Simulation summary

Crystal & Space group & Case & Theory & Remark & Result \\
\hline
Ni$_5$Pd(11$\bar{2}$0) surface & P$\bar{6}$m2 & slab thickness = 3.8 Å & GGA-PBEsol & - & surface energy 2.33 J/m² \\
WMoGe2Si2 & Amm2 & (010) surface, 6.9 Å film & GGA-PBEsol & - & work function 4.41 eV \\
NaBS2 & R-3c & As substituting for S (2-fold site), 1 in 24 & HSE & - & computed widest gap near the Fermi level 2.072 eV; computed gap between filled and empty levels 1.367 eV; net spin moment of the cell 1 μB; largest spin moment on one atom 0.237 μB \\
Ca2Pb & Pnma & (100) surface, 7.4 Å film & HSE & doubtful: it includes the strain energy of another functional's geometry & surface energy 0.61 J/m² \\
Al$_3$Cu$_2$Ta$_3$ & P3m1 & - & GGA-PBEsol & - & formation energy -0.01 eV per atom \\
ReMo$_4$S$_9$Te & Cm & 2D sheet, 2 monolayers & r2SCAN+D3(BJ) & - & mean distance to the nearest neighbour 2.412 Å; height between the outermost atoms 9.915 Å; mean spacing of the layers 6.365 Å \\
HgZn3Se4 & Pmn21 & Cd substituting for Zn (site 2 of 2), 8.33% Cd & HISS+SOC & - & computed widest gap near the Fermi level 1.899 eV; computed gap between filled and empty levels 1.899 eV \\
Co6Pd & R-3m & Ir substituting for Co (site 1 of 3), 16.7% Ir & r²SCAN & - & density of states within about 0.4 eV of the Fermi level 0.915 states/eV per atom; spin polarisation near the Fermi level -60.94 %; net spin moment of the cell 10.29 μB; largest spin moment on one atom 2.043 μB \\
KGeO$_6$I(11$\bar{2}$0) surface & P312 & slab thickness = 5.0 Å & r²SCAN & - & electron affinity 4.49 eV \\
PdSr$_3$Ba & I4mm & - & r²SCAN & - & formation energy -0.30 eV per atom \\
Mo$_3$Nb$_2$Ta(0 1 0) surface & Amm2 & slab thickness = 8.0 Å & MS-B86bl & - & work function 3.59 eV \\
A15 Mo$_3$Si & Pm$\bar{3}$n & W$_{Mo}$ defect, 1 in every 24 substituted & r²SCAN & - & substitution energy 0.36 eV \\
Al$_2$Zn$_2$Ce & I4/mmm & - & mBEEF & - & density of states within about 0.4 eV of the Fermi level 0.954 states/eV per atom; spin polarisation near the Fermi level 66.28 %; largest spin moment on one atom 0.883 μB \\
KClF$_6$(11$\bar{2}$0) surface & R$\bar{3}$ & slab thickness = 3.7 Å & GGA-PBEsol & - & surface energy 0.07 J/m² \\
Sc2PtNiZn4 & Amm2 & - & r2SCAN+rVV10 & - & density of states within about 0.4 eV of the Fermi level 0.499 states/eV per atom \\
Ti2Ni2Zn3 & R-3m & - & HSE & - & density of states within about 0.2 eV of the Fermi level 0.297 states/eV per atom \\